Simulation summary

- tetragonal Rb2SrSnTe4 (I-42m): r²SCAN+SOC hole effective mass (harmonic mean over directions) 0.670 m0